Simulation summary

## Zr2HfGeO8 in P-4m2, no. 115
PBE results
direction-averaged hole mass mh (harmonic mean): 1.432 m0

## Ga4Te2SeS in P3m1, no. 156
PBE+D3(BJ) results
remark: doubtful: the gap is so narrow that the bands may be inverted
direction-averaged hole mass mh (harmonic mean): 0.225 m0

## Pb5Se2Te3 in C2/m, no. 12, ε_biax = -1% in the (001) plane
r²SCAN results
remark: doubtful
direction-averaged hole mass mh (harmonic mean): 0.112 m0

## MoWS3Se in P3m1, no. 156, ε_biax = +1.2% in the (0001) plane
PBE+D3(BJ) results
direction-averaged hole mass mh (harmonic mean): 0.675 m0
elastic strain energy: 4.029 meV/atom
average in-plane stress (tensile positive): 3.170 GPa

## cesium silver antimony chloride double perovskite, +1.8% shear, axes [110] and [001]
PBEsol results
remark: doubtful
direction-averaged hole mass mh (harmonic mean): 0.365 m0

## HfSi7C8 in P3m1, no. 156
GFN1-xTB (tight binding) results
remark: doubtful
direction-averaged hole mass mh (harmonic mean): 1.611 m0

## cadmium aluminate in I-4, no. 82, under 4 GPa
r²SCAN results
remark: doubtful
direction-averaged hole mass mh (harmonic mean): 3.859 m0

## LiMg6InO8 in P4/mmm, on the lattice of LiMg6GaO8
mBJ results
remark: doubtful
direction-averaged hole mass mh (harmonic mean): 1.880 m0

## Ca2SO in P4/mmm
r²SCAN+rVV10 results
direction-averaged hole mass mh (harmonic mean): 0.771 m0

## cubic sodium tantalate, under 8 GPa
LDA+SOC results
remark: doubtful
direction-averaged hole mass mh (harmonic mean): 1.563 m0

## GaInO3 in R-3, no. 148, ε_biax = +1% in the (0001) plane
PBEsol results
direction-averaged hole mass mh (harmonic mean): 1.952 m0
elastic strain energy: 2.410 meV/atom
average in-plane stress (tensile positive): 3.660 GPa

## ZrSi4C5 in R3m, no. 160
PBE results
direction-averaged hole mass mh (harmonic mean): 0.361 m0

## LiCa4GaAs4 in Cm
revPBE results
direction-averaged hole mass mh (harmonic mean): 0.294 m0

## Li2TiWO6 in R3
PBE results
direction-averaged hole mass mh (harmonic mean): 1.945 m0

## lead hafnate in Amm2, no. 38
PBEsol results
direction-averaged hole mass mh (harmonic mean): 0.572 m0

## W2CaBaO8 in I-4, no. 82, under 10 GPa
SCAN results
direction-averaged hole mass mh (harmonic mean): 1.764 m0

## TaK2PO6 in Fm-3m, no. 225
PBEsol results
remark: doubtful
direction-averaged hole mass mh (harmonic mean): 1.294 m0

## Zr2SrBaO6 in P4/mmm, no. 123, +3% biaxial (001) strain at constant perpendicular cell length
r²SCAN results
remark: doubtful
direction-averaged hole mass mh (harmonic mean): 1.353 m0

## SrPbCl4 in R-3m
PBEsol results
remark: doubtful
direction-averaged hole mass mh (harmonic mean): 1.276 m0

## MoWO6 in P4/nmm, no. 129, under 5 GPa
PBE results
remark: doubtful: the gap is so narrow that the bands may be inverted
direction-averaged hole mass mh (harmonic mean): 1.563 m0

## BiSbTe3, 2D form, +0.5% in-plane biaxial strain
PBE results
direction-averaged hole mass mh (harmonic mean): 0.659 m0

## InAl2N3 in P-3m1, no. 164, ε_biax = -1% in the (0001) plane
PBE results
remark: doubtful
direction-averaged hole mass mh (harmonic mean): 0.687 m0

## BaPSe3 in P21/c, no. 14, under uniaxial strain of +0.8% in the [001] direction
PBE results
direction-averaged hole mass mh (harmonic mean): 1.116 m0
elastic strain energy: 0.187 meV/atom
uniaxial normal stress (compression negative): 0.263 GPa

## strontium peroxide in I4/mmm, no. 139
PBEsol results
direction-averaged hole mass mh (harmonic mean): 2.348 m0

## Zn2SnGeO6 in R3, -0.75% biaxial strain in the (0001) plane
r²SCAN results
direction-averaged hole mass mh (harmonic mean): 2.295 m0

## lanthanum zinc titanate in Fm-3m, no. 225
rVV10+U results
remark: doubtful
direction-averaged hole mass mh (harmonic mean): 0.852 m0

## Al4Ge in R-3m
LDA results
remark: doubtful
direction-averaged hole mass mh (harmonic mean): 0.258 m0

## Hf2CuLaO6 in P4/mmm, no. 123
PBE results
remark: doubtful
direction-averaged hole mass mh (harmonic mean): 3.434 m0

## B6N5As in R32, no. 155, under 4.5 GPa
GFN1-xTB (tight binding) results
direction-averaged hole mass mh (harmonic mean): 0.737 m0

## Ge3Si3N8 in P-6, no. 174
AM05 results
remark: doubtful
direction-averaged hole mass mh (harmonic mean): 4.746 m0

## In2ScYN4 in Cm, no. 8, +4.5% shear, axes [001] and [010]
optB88-vdW results
remark: doubtful
direction-averaged hole mass mh (harmonic mean): 0.598 m0

## ZrSiC2 in R3m, at 2.5 GPa
PBEsol results
direction-averaged hole mass mh (harmonic mean): 0.872 m0